When Sc2Ni2Ge (C2/c) is calculated with r²SCAN, the mass per unit volume is 5.96 g/cm3, the formation energy with respect to competing phases is 45 meV per atom, the crystal binding energy relative to isolated atoms is 4.91 eV per atom and the density of states at the Fermi energy is 0.59 per eV per atom.
We ran r²SCAN+rVV10 on NaCdSbS3 (C2/c) and found that its mass per unit volume is 4.30 g/cm3, its formation energy with respect to competing phases is 1 meV per atom and its crystal binding energy relative to isolated atoms is 3.22 eV per atom. In experiments on NaCdSbS3 (monoclinic), the density is 4.23 g/cm³ (X-ray density from unit cell).
When Sr8ZnMn3Ge8O4S24 (I-4) is calculated with r²SCAN, the mass per unit volume is 3.46 g/cm3, the formation energy with respect to competing phases is 0 meV per atom and the crystal binding energy relative to isolated atoms is 4.36 eV per atom.
We ran r²SCAN+rVV10 on Rb2(OH)Br (P21/m) and found that its mass per unit volume is 3.49 g/cm3, its formation energy with respect to competing phases is 9 meV per atom and its crystal binding energy relative to isolated atoms is 3.32 eV per atom.
We ran r²SCAN on GdSb2O4I (P4/mmm) and found that its mass per unit volume is 6.96 g/cm3, its formation energy with respect to competing phases is 26 meV per atom and its crystal binding energy relative to isolated atoms is 4.73 eV per atom.
When Ti3ZnO (Pm-3m) is calculated with r²SCAN, the mass per unit volume is 5.47 g/cm3, the formation energy with respect to competing phases is 66 meV per atom, the crystal binding energy relative to isolated atoms is 4.91 eV per atom and the density of states at the Fermi energy is 0.40 per eV per atom.
When Cu2HgSiTeS3 (Cm) is calculated with r²SCAN+rVV10, the mass per unit volume is 5.74 g/cm3, the formation energy with respect to competing phases is 85 meV per atom and the crystal binding energy relative to isolated atoms is 3.57 eV per atom.
When Ag2HgSnTe3S (Cm) is calculated with r²SCAN+rVV10, the mass per unit volume is 6.44 g/cm3, the formation energy with respect to competing phases is 46 meV per atom and the crystal binding energy relative to isolated atoms is 2.81 eV per atom.
We ran r²SCAN on RhSb3 (Im-3) and found that its mass per unit volume is 7.71 g/cm3, its formation energy with respect to competing phases is -65 meV per atom, its crystal binding energy relative to isolated atoms is 3.71 eV per atom and its density of states at the Fermi energy is 0.00 per eV per atom. When it is measured, the density is 7.9 g/cm³ (skutterudite, 298 K, X-ray density).
When Be35TcO36 (Cm) is calculated with r²SCAN, the mass per unit volume is 3.24 g/cm3, the formation energy with respect to competing phases is 91 meV per atom and the crystal binding energy relative to isolated atoms is 6.19 eV per atom.
We ran PBEsol on Zr2Ir (I4/mcm) and found that its mass per unit volume is 10.54 g/cm3, its formation energy with respect to competing phases is 3 meV per atom and its density of states at the Fermi energy is 1.25 per eV per atom.
When Sr5Sn2P6 (Pbam) is calculated with r²SCAN, the mass per unit volume is 4.06 g/cm3, the formation energy with respect to competing phases is 0 meV per atom and the crystal binding energy relative to isolated atoms is 3.79 eV per atom.
When Sr5Sn2Bi (I4/mcm) is calculated with r²SCAN, the mass per unit volume is 4.87 g/cm3, the formation energy with respect to competing phases is -4 meV per atom, the crystal binding energy relative to isolated atoms is 3.10 eV per atom and the density of states at the Fermi energy is 0.06 per eV per atom.
We ran r²SCAN+rVV10 on Hg3Se2S (Cc) and found that its mass per unit volume is 7.88 g/cm3, its formation energy with respect to competing phases is 32 meV per atom, its crystal binding energy relative to isolated atoms is 2.00 eV per atom and its density of states at the Fermi energy is 0.01 per eV per atom.
We ran PBEsol on LaIr5 (P6/mmm) and found that its mass per unit volume is 17.42 g/cm3, its formation energy with respect to competing phases is 121 meV per atom and its density of states at the Fermi energy is 1.29 per eV per atom.
We ran r²SCAN on Cd2TeO5 (C2/c) and found that its mass per unit volume is 6.97 g/cm3, its formation energy with respect to competing phases is 13 meV per atom and its crystal binding energy relative to isolated atoms is 3.58 eV per atom.
When Sc3SiSe2 (Immm) is calculated with r²SCAN, the mass per unit volume is 4.33 g/cm3, the formation energy with respect to competing phases is -1 meV per atom, the crystal binding energy relative to isolated atoms is 5.17 eV per atom and the density of states at the Fermi energy is 0.32 per eV per atom.
We ran r²SCAN+rVV10 on Cs3Ag3Bi2 (R-3m) and found that its mass per unit volume is 6.34 g/cm3, its formation energy with respect to competing phases is 15 meV per atom and its crystal binding energy relative to isolated atoms is 2.45 eV per atom.
When BaY15Pt16P16 (Fmm2) is calculated with r²SCAN, the mass per unit volume is 9.10 g/cm3, the formation energy with respect to competing phases is 24 meV per atom, the crystal binding energy relative to isolated atoms is 5.83 eV per atom and the density of states at the Fermi energy is 0.41 per eV per atom.
We ran r²SCAN on Mg2VN3 (Cc) and found that its mass per unit volume is 3.95 g/cm3, its formation energy with respect to competing phases is 45 meV per atom and its crystal binding energy relative to isolated atoms is 4.86 eV per atom.
We ran r²SCAN+rVV10 on ordered ZnTe0.25Se0.75 (I-42m) and found that its mass per unit volume is 5.47 g/cm3, its formation energy with respect to competing phases is 14 meV per atom and its crystal binding energy relative to isolated atoms is 2.91 eV per atom.
We ran r²SCAN on BaPd5Sb2 (Immm) and found that its mass per unit volume is 9.04 g/cm3, its formation energy with respect to competing phases is 67 meV per atom, its crystal binding energy relative to isolated atoms is 4.02 eV per atom and its density of states at the Fermi energy is 0.48 per eV per atom.
We ran r²SCAN+rVV10 on CrBr2Cl (C2/m) and found that its mass per unit volume is 4.04 g/cm3, its formation energy with respect to competing phases is 5 meV per atom and its crystal binding energy relative to isolated atoms is 3.25 eV per atom.
We ran r²SCAN on V2Mn3Ga (Cmmm) and found that its mass per unit volume is 6.77 g/cm3, its formation energy with respect to competing phases is 3 meV per atom, its crystal binding energy relative to isolated atoms is 3.91 eV per atom and its density of states at the Fermi energy is 0.40 per eV per atom.